| Compound | Space group | Theory | Result |
|---|---|---|---|
| Na3LaPu2Te6 | C2/m | r2SCAN+rVV10 | electron mass (at 6° from a) 7.8 m_e; electron mass (along b) 10 m_e; electron mass (at 6° from the normal to the ab plane) 30 m_e |
| GeAsSe | Pnna | r2SCAN+rVV10 | electron mass (along b) 0.48 m_e; electron mass (along c) 0.49 m_e; electron mass (along a) 0.52 m_e |
| Hf2ON2 | P1 | r2SCAN | electron mass (at 6° from [10−1]) 0.60 m_e; electron mass (at 5° from the normal to the ac plane) 0.68 m_e; electron mass (at 5° from [101]) 0.80 m_e |
| Pm6CrSi2S14 | P1 | r2SCAN | electron mass (at 2° from the normal to the bc plane) 0.65 m_e; electron mass (at 3° from the normal to the ab plane) 1.4 m_e; electron mass (along b) 2.5 m_e |
| Ta2Ir2InSb | I-42d | r2SCAN | electron mass (in the ab plane) 0.33 m_e; electron mass (along c) 0.59 m_e |
| CuAu3Te2 | R-3m | r2SCAN+rVV10 | electron mass (in the ab plane) 0.31 m_e; electron mass (along c) 0.14 m_e |
| KGaOS | Pmc21 | r2SCAN | electron mass (along a) 0.22 m_e; electron mass (along b) 0.41 m_e; electron mass (along c) 0.48 m_e |
| Cu2Al2TeS3 | C2 | r2SCAN | electron mass (at 6° from the normal to the ab plane) 0.27 m_e; electron mass (along b) 0.29 m_e; electron mass (at 6° from a) 0.32 m_e |
| Na4Y3ScO8 | R-3m | r2SCAN | electron mass (in the ab plane) 0.90 m_e; electron mass (along c) 1.8 m_e |
| Ca2VO3 | P-3m1 | r2SCAN+U | electron mass (in the ab plane) 1.0 m_e; electron mass (along c) 7.0 m_e |
| Cs2AgVS4 | Fddd | r2SCAN+rVV10 | electron mass (along a) 3.8 m_e; electron mass (along b) 5.6 m_e; electron mass (along c) 7.0 m_e |
| Ca(NH3)2Br2 | C2/m | r2SCAN+rVV10 | electron mass (at 29° from [10−1]) 0.38 m_e; electron mass (at 12° from [101]) 0.43 m_e; electron mass (along b) 0.46 m_e |
| Mo2NCl7 | P-1 | r2SCAN+U+rVV10 | electron mass (at 19° from the normal to the ac plane) 3.0 m_e; electron mass (at 19° from c) 15 m_e; electron mass (at 17° from the normal to the bc plane) 50 m_e |
| NaBaScSi2O7 | P21/m | r2SCAN | electron mass (at 5° from the normal to the ab plane) 0.53 m_e; electron mass (along b) 0.61 m_e; electron mass (at 5° from a) 0.62 m_e |
| Cs4Rb3NaF8 | R-3m | r2SCAN | electron mass (in the ab plane) 0.44 m_e; electron mass (along c) 0.51 m_e |
| C15H14BrCuN3O2 | P-1 | r2SCAN+rVV10 | electron mass (along c) 36 m_e |
| CoTcF6 | R-3 | r2SCAN+U | electron mass (in the ab plane) 12 m_e; electron mass (along c) 46 m_e |
| C13H9IN2O6 | P-1 | r2SCAN+rVV10 | electron mass (along a) 4.6 m_e |
| TlPbMnBr5 | C2/c | r2SCAN+U+rVV10 | electron mass (along b) 0.75 m_e; electron mass (at 12° from [101]) 0.84 m_e; electron mass (at 7° from [10−1]) 2.1 m_e |
| Rb2TeSe4 | C2/m | r2SCAN+rVV10 | electron mass (at 19° from [101]) 0.20 m_e; electron mass (at 21° from c) 2.1 m_e; electron mass (along b) 4.6 m_e |
| CuMg(SeO4)2 | P21/c | r2SCAN | electron mass (along c) 4.2 m_e; electron mass (along b) 10 m_e |
| K2Y2PuS6 | C2/m | r2SCAN+rVV10 | electron mass (along b) 3.6 m_e; electron mass (along a) 11 m_e |
| GSO (Gd2SiO5) | - | r2SCAN | electron mass (along c) 23 m_e |
| K2PbGeCl6 | R3 | r2SCAN+rVV10 | electron mass (in the ab plane) 1.2 m_e; electron mass (along c) 0.95 m_e |
| C6H14N8O10S | C2/c | r2SCAN+rVV10 | electron mass (along b) 4.2 m_e; electron mass (at 11° from the normal to the bc plane) 36 m_e |
| SrAg2CuCl6 | P1 | r2SCAN+rVV10 | electron mass (along [1−1−1]) 7.9 m_e |
| TeAt3 | C2/m | r2SCAN+rVV10 | electron mass (along b) 0.33 m_e; electron mass (at 13° from c) 0.61 m_e; electron mass (at 13° from the normal to the bc plane) 1.4 m_e |
| Ca6AsP2I3 | C2/m | r2SCAN+rVV10 | electron mass (along a) 0.44 m_e; electron mass (along b) 0.44 m_e; electron mass (normal to the ab plane) 0.50 m_e |
| C8H2O3Cl2 | C2/c | r2SCAN+rVV10 | electron mass (at 6° from c) 4.6 m_e; electron mass (at 6° from the normal to the bc plane) 7.7 m_e; electron mass (along b) 13 m_e |
| BaYAuSeS2 | Cmcm | r2SCAN+rVV10 | electron mass (along a) 0.48 m_e; electron mass (along c) 1.5 m_e; electron mass (along b) 2.9 m_e |
| Rb2ScInO4 | P-3m1 | r2SCAN | electron mass (in the ab plane) 0.38 m_e; electron mass (along c) 1.6 m_e |
| C12H8N4O9 | P-1 | r2SCAN+rVV10 | electron mass (at 9° from b) 4.8 m_e; electron mass (at 10° from the normal to the bc plane) 5.5 m_e; electron mass (at 2° from the normal to the ab plane) 37 m_e |